Relaxed structures from a DFT study of the reaction N-H* + V(NMe2)4 → N-V(NMe2)3* + HNMe2 (first ligand exchange) on β-Si3N4(0001) with 6.0 NH2 and 6.0 NH per nm²

They can include metastable forms and reference structures, such as a clean host or a free molecule. Learned potentials proposed many of the starting structures, and made any amorphous part.

A slab (C6H62N72Si45V, net moment 1 μB), relaxed in r2SCAN+rVV10 with the first 60 atoms held:
186
Lattice="13.1581 0 0 -6.5791 11.3953 0 0 0 30" pbc="T T F"
H 10.907 0.976 6
H 6.859 1.361 6
H 1.971 1.461 6
H 4.328 4.775 6
H 0.28 5.159 6
H 8.55 5.26 6
H -2.251 8.573 6
H 6.859 8.958 6
H 1.971 9.058 6
H 4.546 1.866 6.36
H -0.657 2.727 6.36
H 9.269 3.005 6.359
H -2.033 5.664 6.36
H 5.922 6.525 6.36
H 2.689 6.803 6.359
H 4.546 9.463 6.36
H -0.657 10.323 6.36
H -3.89 10.602 6.359
N 8.772 0 7.197
Si 10.487 0.212 7.197
Si 7.731 1.379 7.197
Si 1.52 2.207 7.197
N -0.203 2.392 7.197
N 4.609 2.426 7.197
N 8.752 2.779 7.197
N 2.193 3.798 7.197
Si 3.908 4.011 7.197
Si 1.152 5.177 7.197
Si 8.099 6.006 7.197
N -1.97 6.225 7.197
N 6.376 6.191 7.197
N 2.173 6.577 7.197
N -4.386 7.597 7.197
Si -2.672 7.809 7.197
Si 7.731 8.975 7.197
Si 1.52 9.804 7.197
N -0.203 9.989 7.197
N 4.609 10.023 7.197
N -4.406 10.375 7.197
N 4.386 0 8.649
N 10.985 1.02 8.649
N 1.97 1.372 8.649
N 6.783 1.406 8.649
Si 5.059 1.591 8.649
Si -1.152 2.42 8.649
Si 9.251 3.586 8.649
N -2.193 3.799 8.649
N 4.406 4.818 8.649
N 0.203 5.205 8.649
N 8.549 5.171 8.649
Si -1.52 5.389 8.649
Si 5.427 6.218 8.649
Si 2.672 7.384 8.649
N 4.386 7.597 8.649
N -2.173 8.617 8.649
N 1.97 8.969 8.649
N 6.782 9.003 8.649
Si 5.059 9.188 8.649
Si -1.152 10.017 8.649
Si -3.908 11.183 8.649
Si 10.491 0.199 10.101
Si 7.74 1.388 10.1
Si 1.506 2.208 10.101
N -0.219 2.389 10.095
N 4.618 2.415 10.093
N 8.763 2.79 10.092
N 2.193 3.799 10.13
Si 3.914 3.999 10.101
Si 1.161 5.19 10.1
Si 8.085 6.006 10.101
N -1.962 6.21 10.095
N 6.36 6.192 10.095
N 2.181 6.594 10.098
N -4.386 7.597 10.131
Si -2.664 7.797 10.1
Si 7.737 8.987 10.1
Si 1.506 9.8 10.113
N -0.219 9.988 10.093
N 4.615 10.007 10.098
N -4.4 10.388 10.092
N 2.193 11.391 10.131
Si -1.166 10.012 11.55
Si -3.91 11.201 11.55
N 4.384 0.005 11.637
N 10.99 0.995 11.556
N 1.954 1.375 11.553
N 6.798 1.422 11.551
Si 5.08 1.589 11.553
Si -1.162 2.401 11.559
Si 9.249 3.6 11.552
N -2.19 3.794 11.647
N 4.412 4.8 11.556
N 0.217 5.218 11.553
N 8.533 5.174 11.554
Si -1.503 5.381 11.555
Si 5.415 6.206 11.556
Si 2.661 7.402 11.564
N -2.164 8.599 11.553
N 1.936 8.97 11.582
N 6.792 9.017 11.555
Si 5.071 9.183 11.56
N 4.383 7.596 11.656
N -0.154 2.407 12.939
N 4.578 2.453 12.939
N 8.755 2.728 12.931
N -2.017 6.245 12.938
N 6.422 6.217 12.938
N 2.187 6.506 12.947
N 4.555 10.047 12.949
N -0.175 10.051 12.934
N -4.394 10.319 12.93
Si 10.464 0.228 13.02
Si 7.725 1.368 13.017
Si 1.541 2.2 13.019
Si 3.904 4.018 13.017
Si 1.147 5.144 13.012
Si 8.116 6.003 13.017
Si -2.681 7.82 13.011
Si 7.735 8.958 13.006
Si 1.514 9.809 13.062
N 8.766 0 13.179
N 2.201 3.789 13.178
N -4.383 7.592 13.177
H 4.183 1.819 13.632
H 9.511 2.681 13.614
H -0.494 3.077 13.627
H -2.449 5.613 13.612
H 2.967 6.414 13.599
H 6.084 6.892 13.623
H 4.168 9.417 13.649
H -3.637 10.272 13.612
H -0.513 10.747 13.598
H 1.802 7.941 14.327
N 10.887 1.145 14.42
N 6.753 1.301 14.435
N 2.108 1.371 14.426
N 4.331 4.928 14.427
N 0.136 5.052 14.409
N 8.677 5.174 14.427
N -2.229 8.731 14.409
N 6.735 8.907 14.416
H -0.545 5.789 14.525
N 1.884 8.947 14.508
H -1.245 8.955 14.472
H 6.07 9.663 14.505
H 1.794 0.421 14.564
H 11.861 1.329 14.609
H 6.119 2.06 14.635
H 8.371 4.22 14.558
H 5.311 5.128 14.573
H 10.382 0.874 15.252
H 7.257 0.983 15.254
H 2.047 1.909 15.279
H 3.886 4.61 15.277
H 0.649 4.895 15.265
H 8.607 5.708 15.282
H -2.585 8.369 15.283
H 7.255 8.775 15.273
H -0.236 7.534 15.954
H -0.556 10.269 15.991
H 5.272 7.868 16.126
V 2.062 9.235 16.372
H 5.507 10.389 16.384
H 5.917 0.375 16.895
H 3.854 7.104 16.856
N 3.834 9.199 16.932
C -0.255 10.75 16.922
C 0.029 7.274 16.98
C 4.553 7.936 16.951
H 0.018 6.178 17.064
C 4.711 10.326 17.139
N 1.193 10.758 17.065
H 4.154 11.263 17.106
N 1.331 7.804 17.323
H -0.76 7.651 17.649
H -0.737 10.228 17.762
H 5.105 7.818 17.897
H 5.201 10.262 18.123
C 8.143 0.01 18.308
H 7.888 1.079 18.283
H 2.632 11.316 18.498
C 1.704 7.446 18.676
H 1.772 6.353 18.787
H 2.667 7.881 18.936
H 1.031 10.969 19.167
H 0.959 7.796 19.407

A slab (C6H62N72Si45V, net moment 1 μB), relaxed in r2SCAN+rVV10 with the first 60 atoms held:
186
Lattice="13.1581 0 0 -6.5791 11.3953 0 0 0 30" pbc="T T F"
H 10.907 0.976 6
H 6.859 1.361 6
H 1.971 1.461 6
H 4.328 4.775 6
H 0.28 5.159 6
H 8.55 5.26 6
H -2.251 8.573 6
H 6.859 8.958 6
H 1.971 9.058 6
H 4.546 1.866 6.36
H -0.657 2.727 6.36
H 9.269 3.005 6.359
H -2.033 5.664 6.36
H 5.922 6.525 6.36
H 2.689 6.803 6.359
H 4.546 9.463 6.36
H -0.657 10.323 6.36
H -3.89 10.602 6.359
N 8.772 0 7.197
Si 10.487 0.212 7.197
Si 7.731 1.379 7.197
Si 1.52 2.207 7.197
N -0.203 2.392 7.197
N 4.609 2.426 7.197
N 8.752 2.779 7.197
N 2.193 3.798 7.197
Si 3.908 4.011 7.197
Si 1.152 5.177 7.197
Si 8.099 6.006 7.197
N -1.97 6.225 7.197
N 6.376 6.191 7.197
N 2.173 6.577 7.197
N -4.386 7.597 7.197
Si -2.672 7.809 7.197
Si 7.731 8.975 7.197
Si 1.52 9.804 7.197
N -0.203 9.989 7.197
N 4.609 10.023 7.197
N -4.406 10.375 7.197
N 4.386 0 8.649
N 10.985 1.02 8.649
N 1.97 1.372 8.649
N 6.783 1.406 8.649
Si 5.059 1.591 8.649
Si -1.152 2.42 8.649
Si 9.251 3.586 8.649
N -2.193 3.799 8.649
N 4.406 4.818 8.649
N 0.203 5.205 8.649
N 8.549 5.171 8.649
Si -1.52 5.389 8.649
Si 5.427 6.218 8.649
Si 2.672 7.384 8.649
N 4.386 7.597 8.649
N -2.173 8.617 8.649
N 1.97 8.969 8.649
N 6.782 9.003 8.649
Si 5.059 9.188 8.649
Si -1.152 10.017 8.649
Si -3.908 11.183 8.649
Si 10.492 0.2 10.102
Si 7.74 1.388 10.098
Si 1.505 2.208 10.102
N -0.22 2.391 10.096
N 4.613 2.413 10.091
N 8.762 2.79 10.092
N 2.192 3.799 10.132
Si 3.913 3.998 10.099
Si 1.16 5.191 10.103
Si 8.085 6.006 10.101
N -1.961 6.211 10.095
N 6.36 6.191 10.095
N 2.181 6.594 10.098
N -4.387 7.597 10.131
Si -2.665 7.796 10.1
Si 7.737 8.987 10.1
Si 1.507 9.801 10.113
N -0.218 9.987 10.094
N 4.616 10.008 10.097
N -4.402 10.389 10.093
N 2.194 11.392 10.13
N 6.792 1.421 11.544
Si 5.074 1.582 11.547
N 10.99 0.999 11.558
N 1.948 1.375 11.557
Si -1.164 2.404 11.559
Si 9.249 3.6 11.553
N -2.191 3.797 11.648
N 4.413 4.799 11.554
N 0.219 5.22 11.56
N 8.533 5.173 11.553
Si -1.502 5.383 11.556
Si 5.416 6.207 11.556
Si 2.664 7.405 11.562
N -2.168 8.599 11.551
N 1.942 8.973 11.581
N 6.794 9.018 11.556
Si 5.073 9.185 11.56
Si -1.165 10.006 11.553
Si -3.913 11.199 11.553
N -2.197 11.394 11.637
N 4.385 7.597 11.655
N -0.159 2.416 12.942
N 4.557 2.44 12.928
N 8.752 2.724 12.931
N -2.012 6.249 12.938
N 6.426 6.221 12.935
N 2.191 6.512 12.944
N -0.174 10.027 12.939
N 4.553 10.05 12.944
N -4.4 10.32 12.936
Si 10.462 0.232 13.023
Si 7.719 1.364 13.005
Si 1.536 2.205 13.022
Si 3.901 4.012 13.01
Si 1.147 5.156 13.023
Si 8.121 6.004 13.017
Si -2.675 7.822 13.012
Si 7.733 8.955 13.011
Si 1.516 9.807 13.063
N 8.761 0 13.175
N 2.196 3.794 13.185
N -4.38 7.593 13.177
H 4.151 1.808 13.616
H 9.508 2.666 13.614
H -0.504 3.084 13.63
H -2.43 5.618 13.621
H 2.969 6.429 13.598
H 6.087 6.894 13.621
H 4.151 9.415 13.631
H -3.641 10.273 13.615
H -0.53 10.681 13.634
N 10.873 1.14 14.433
N 6.719 1.31 14.41
N 2.099 1.373 14.43
N 4.371 4.903 14.415
N 0.149 5.098 14.433
N 8.681 5.175 14.425
H 1.713 7.97 14.367
N -2.245 8.72 14.425
N 6.727 8.9 14.419
H 5.358 5.092 14.519
N 1.935 8.961 14.513
H 6.098 9.684 14.524
H 1.785 0.422 14.56
H 11.848 1.34 14.598
H 6.072 2.072 14.554
H 8.384 4.219 14.558
H -0.515 5.851 14.554
H -1.264 8.908 14.585
H 7.242 1.104 15.248
H 10.411 0.778 15.261
H 2.021 1.908 15.284
H 3.97 4.551 15.274
H 0.659 4.922 15.288
H 8.626 5.708 15.281
H -2.684 8.357 15.26
H 7.237 8.731 15.276
H 3.415 6.998 15.752
H 4.538 9.318 15.89
V 1.883 9.336 16.381
H 5.248 10.838 16.447
H -1.11 11.386 16.649
C 4.541 10.038 16.711
H 2.712 5.784 16.829
C 3.161 6.79 16.79
N 3.204 10.554 16.943
H -1.749 9.066 17.006
H 7.106 0.489 17.107
N 0.226 9.806 17.099
H -0.487 7.831 17.206
N 2.244 7.774 17.32
C -0.259 11.154 17.303
H 4.098 6.747 17.367
C -0.787 8.841 17.484
H 4.934 9.526 17.603
H 10.363 0.898 17.979
C 3.174 11.389 18.124
H -0.584 11.293 18.345
H 8.738 0.308 18.36
H -0.959 8.866 18.571
C 1.974 7.56 18.724
H 1.474 6.594 18.889
H 3.581 10.866 19.004
H 1.333 8.348 19.117
H 2.902 7.546 19.313

A slab (C6H62N72Si45V, net moment 1 μB), relaxed in r2SCAN+rVV10 with the first 60 atoms held:
186
Lattice="13.1581 0 0 -6.5791 11.3953 0 0 0 30" pbc="T T F"
H 10.907 0.976 6
H 6.859 1.361 6
H 1.971 1.461 6
H 4.328 4.775 6
H 0.28 5.159 6
H 8.55 5.26 6
H -2.251 8.573 6
H 6.859 8.958 6
H 1.971 9.058 6
H 4.546 1.866 6.36
H -0.657 2.727 6.36
H 9.268 3.005 6.359
H -2.033 5.664 6.36
H 5.922 6.525 6.36
H 2.69 6.803 6.359
H 4.546 9.463 6.36
H -0.657 10.323 6.36
H -3.89 10.602 6.359
N 8.772 0 7.197
Si 10.487 0.212 7.197
Si 7.731 1.378 7.197
Si 1.52 2.207 7.197
N -0.203 2.392 7.197
N 4.609 2.426 7.197
N 8.752 2.779 7.197
N 2.193 3.798 7.197
Si 3.908 4.011 7.197
Si 1.152 5.177 7.197
Si 8.099 6.006 7.197
N -1.97 6.225 7.197
N 6.376 6.19 7.197
N 2.173 6.577 7.197
N -4.386 7.597 7.197
Si -2.672 7.809 7.197
Si 7.731 8.975 7.197
Si 1.52 9.804 7.197
N -0.203 9.989 7.197
N 4.609 10.023 7.197
N -4.406 10.375 7.197
N 4.386 0 8.649
N 10.985 1.02 8.649
N 1.97 1.372 8.649
N 6.782 1.406 8.649
Si 5.059 1.591 8.649
Si -1.152 2.42 8.649
Si 9.251 3.586 8.649
N -2.193 3.798 8.649
N 4.406 4.818 8.649
N 0.203 5.205 8.649
N 8.549 5.171 8.649
Si -1.52 5.39 8.649
Si 5.427 6.218 8.649
Si 2.672 7.384 8.649
N 4.386 7.597 8.649
N -2.173 8.617 8.649
N 1.97 8.969 8.649
N 6.782 9.003 8.649
Si 5.059 9.188 8.649
Si -1.152 10.017 8.649
Si -3.908 11.183 8.649
Si 10.491 0.2 10.099
Si 7.739 1.388 10.1
Si 1.506 2.208 10.102
N -0.218 2.393 10.095
N 4.613 2.411 10.094
N 8.759 2.791 10.092
N 2.193 3.799 10.132
Si 3.914 3.998 10.1
Si 1.16 5.19 10.103
Si 8.085 6.007 10.101
N -1.961 6.212 10.095
N 6.359 6.191 10.095
N 2.182 6.592 10.097
N -4.387 7.598 10.131
Si -2.665 7.797 10.1
Si 7.737 8.987 10.102
Si 1.506 9.801 10.11
N -0.219 9.987 10.097
N 4.615 10.008 10.096
N -4.401 10.389 10.094
N 2.192 11.393 10.127
N 10.99 1.003 11.548
N 1.951 1.375 11.557
N 6.79 1.42 11.55
Si 5.073 1.581 11.551
Si -1.163 2.407 11.556
Si 9.248 3.603 11.552
N -2.191 3.799 11.646
N 4.414 4.797 11.555
N 0.218 5.221 11.56
N 8.533 5.176 11.554
Si -1.503 5.385 11.556
Si 5.416 6.206 11.557
Si 2.666 7.404 11.559
N -2.17 8.599 11.553
N 1.946 8.972 11.573
N 6.793 9.018 11.557
Si 5.072 9.187 11.561
Si -1.162 10.004 11.56
Si -3.913 11.197 11.555
N -2.196 11.391 11.645
N 4.386 7.598 11.656
N -0.159 2.414 12.939
N 4.566 2.44 12.937
N 8.751 2.731 12.93
N 6.423 6.217 12.938
N -2.014 6.25 12.938
N 2.196 6.507 12.942
N -0.166 10.019 12.945
N 4.56 10.06 12.944
N -4.405 10.321 12.938
Si 10.464 0.239 13.012
Si 7.722 1.368 13.009
Si 1.534 2.203 13.021
Si 3.901 4.01 13.011
Si 1.147 5.155 13.022
Si 8.118 6.005 13.019
Si -2.682 7.821 13.012
Si 7.725 8.958 13.016
Si 1.53 9.81 13.053
N 8.764 0.006 13.158
N 2.195 3.792 13.184
N 8.771 7.595 13.181
H 4.157 1.809 13.625
H 9.512 2.671 13.608
H -0.509 3.073 13.633
H -2.425 5.619 13.625
H 2.979 6.411 13.59
H 6.084 6.894 13.622
H 4.152 9.431 13.634
H -3.645 10.275 13.616
H -0.526 10.661 13.648
H 1.844 7.961 14.321
N 10.855 1.161 14.415
N 6.756 1.321 14.446
N 2.096 1.372 14.431
N 4.35 4.909 14.416
N 0.151 5.101 14.435
N 8.679 5.175 14.427
N -2.251 8.722 14.422
N 6.718 8.898 14.426
H 5.333 5.106 14.547
N 2.007 8.962 14.481
H 6.079 9.673 14.539
H 1.78 0.421 14.56
H 11.826 1.335 14.627
H 6.106 2.085 14.575
H 8.383 4.219 14.556
H -0.504 5.86 14.559
H -1.268 8.875 14.605
H 10.335 0.843 15.224
H 7.341 1.204 15.266
H 2.018 1.906 15.285
H 3.92 4.582 15.27
H 0.666 4.925 15.287
H 8.617 5.706 15.284
H -2.732 8.407 15.254
H 7.223 8.714 15.283
H 3.974 7.373 15.703
H 4.625 10.013 16.233
V 1.896 9.309 16.343
H -1.681 10.193 16.49
H -0.297 11.267 16.555
C 3.876 7.241 16.78
H -1.36 7.791 16.825
N 2.824 10.844 16.945
H 11.381 0.217 16.964
H 3.799 6.163 16.982
N 0.153 9.264 17.005
C -0.748 10.397 17.032
C 4.263 10.657 17.039
H 4.804 7.592 17.257
N 2.713 7.935 17.29
H 0.194 7.212 17.437
C -0.499 8.051 17.457
H 9.375 1.345 17.859
C 8.939 0.343 17.985
H 7.854 0.444 17.959
H 4.547 10.197 17.998
H -1.015 10.664 18.067
H -0.876 8.169 18.484
C 2.557 7.75 18.716
H 2.398 6.689 18.963
H 2.644 11.389 18.991
H 1.704 8.319 19.087
H 3.452 8.075 19.266

A slab (C6H62N72Si45V, net moment 1 μB), relaxed in r2SCAN+rVV10 with the first 60 atoms held:
186
Lattice="13.1581 0 0 -6.5791 11.3953 0 0 0 30" pbc="T T F"
H 10.907 0.976 6
H 6.859 1.361 6
H 1.971 1.461 6
H 4.328 4.775 6
H 0.28 5.159 6
H 8.55 5.26 6
H -2.251 8.573 6
H 6.859 8.958 6
H 1.971 9.058 6
H 4.546 1.866 6.36
H -0.657 2.727 6.36
H 9.269 3.005 6.359
H -2.033 5.664 6.36
H 5.922 6.525 6.36
H 2.689 6.803 6.359
H 4.546 9.463 6.36
H -0.657 10.323 6.36
H -3.89 10.602 6.359
N 8.772 0 7.197
Si 10.487 0.212 7.197
Si 7.731 1.379 7.197
Si 1.52 2.207 7.197
N -0.203 2.392 7.197
N 4.609 2.426 7.197
N 8.752 2.779 7.197
N 2.193 3.798 7.197
Si 3.908 4.011 7.197
Si 1.152 5.177 7.197
Si 8.099 6.006 7.197
N -1.97 6.225 7.197
N 6.376 6.191 7.197
N 2.173 6.577 7.197
N -4.386 7.597 7.197
Si -2.672 7.809 7.197
Si 7.731 8.975 7.197
Si 1.52 9.804 7.197
N -0.203 9.989 7.197
N 4.609 10.023 7.197
N -4.406 10.375 7.197
N 4.386 0 8.649
N 10.985 1.02 8.649
N 1.97 1.372 8.649
N 6.783 1.406 8.649
Si 5.059 1.591 8.649
Si -1.152 2.42 8.649
Si 9.251 3.586 8.649
N -2.193 3.799 8.649
N 4.406 4.818 8.649
N 0.203 5.205 8.649
N 8.549 5.171 8.649
Si -1.52 5.389 8.649
Si 5.427 6.218 8.649
Si 2.672 7.384 8.649
N 4.386 7.597 8.649
N -2.173 8.617 8.649
N 1.97 8.969 8.649
N 6.782 9.003 8.649
Si 5.059 9.188 8.649
Si -1.152 10.017 8.649
Si -3.908 11.183 8.649
Si 10.492 0.2 10.102
Si 7.74 1.39 10.1
Si 1.505 2.208 10.101
N -0.219 2.393 10.093
N 4.614 2.413 10.09
N 8.761 2.792 10.094
N 2.192 3.8 10.133
Si 3.913 3.998 10.099
Si 1.16 5.192 10.103
Si 8.084 6.005 10.102
N -1.961 6.211 10.094
N 6.359 6.19 10.096
N 2.18 6.595 10.099
N -4.387 7.596 10.133
Si -2.665 7.796 10.101
Si 7.737 8.986 10.101
Si 1.507 9.801 10.113
N -0.218 9.986 10.094
N 4.615 10.008 10.095
N -4.401 10.388 10.092
N 2.193 11.394 10.132
Si 5.074 1.58 11.545
Si -3.911 11.199 11.55
N 10.994 0.999 11.555
N 1.946 1.374 11.556
N 6.794 1.428 11.552
Si -1.164 2.407 11.554
Si 9.249 3.601 11.556
N -2.191 3.798 11.643
N 4.413 4.796 11.556
N 0.219 5.223 11.56
N 8.527 5.172 11.558
Si -1.502 5.384 11.555
Si 5.413 6.206 11.556
Si 2.662 7.408 11.564
N -2.167 8.596 11.555
N 1.943 8.978 11.58
N 6.793 9.019 11.556
Si 5.071 9.181 11.556
Si -1.163 10.003 11.553
N -2.194 11.392 11.633
N 4.383 7.595 11.651
N -0.16 2.427 12.936
N 4.537 2.43 12.922
N 8.768 2.722 12.938
N -2.022 6.245 12.935
N 6.418 6.224 12.939
N 2.188 6.514 12.947
N -0.166 10.038 12.936
N 4.548 10.04 12.937
N -4.392 10.32 12.932
Si 10.476 0.228 13.02
Si 7.725 1.367 13.013
Si 1.531 2.206 13.019
Si 3.893 4.008 13.007
Si 1.144 5.159 13.025
Si 8.114 6.007 13.02
Si -2.684 7.818 13.014
Si 7.731 8.964 13.012
Si 1.527 9.817 13.063
N 8.772 0.01 13.183
N 2.19 3.795 13.188
N 8.769 7.596 13.182
H 4.108 1.796 13.596
H 9.526 2.662 13.618
H -0.503 3.099 13.621
H -2.432 5.613 13.622
H 2.943 6.466 13.63
H 6.078 6.9 13.622
H 4.152 9.409 13.63
H -3.633 10.271 13.611
H -0.521 10.703 13.621
N 10.939 1.1 14.436
N 6.702 1.338 14.408
N 2.088 1.371 14.427
H 6.006 2.072 14.444
N 4.385 4.868 14.427
N 0.141 5.097 14.431
N 8.667 5.174 14.429
H 1.703 7.994 14.384
N -2.233 8.714 14.419
N 6.735 8.927 14.426
H 1.783 0.415 14.548
H 11.926 1.307 14.518
H 8.381 4.213 14.545
H 5.379 5.046 14.492
H -1.245 8.89 14.542
N 1.943 8.982 14.508
H 6.097 9.704 14.538
H -0.517 5.853 14.563
H 10.602 0.607 15.259
H 7.229 1.307 15.269
H 2.001 1.898 15.285
H 4.045 4.437 15.278
H 0.638 4.894 15.286
H 8.581 5.697 15.29
H -2.648 8.374 15.276
H 7.252 8.752 15.278
H 4.637 6.763 15.88
H -0.447 10.295 16.008
H 4.897 8.48 16.138
V 2.215 9.268 16.377
H 2.575 5.745 16.545
C 4.497 7.577 16.6
H 7.928 0.455 16.765
H 9.364 1.494 16.753
N 3.097 7.747 16.923
N 3.16 10.804 16.945
C -0.518 9.947 17.04
H -1.404 9.3 17.117
C 8.925 0.585 17.19
C 2.476 6.506 17.332
H 11.586 0.337 17.364
N 0.683 9.252 17.445
H 1.416 6.654 17.534
H 5.093 7.355 17.499
H 4.989 9.975 17.566
H -0.708 10.827 17.676
C 4.396 10.878 17.694
H 2.955 6.105 18.238
H 8.797 0.76 18.269
C 0.65 8.891 18.844
H 4.209 11.015 18.77
H -0.173 8.192 19.059
H 1.587 8.421 19.142
H 0.495 9.775 19.481
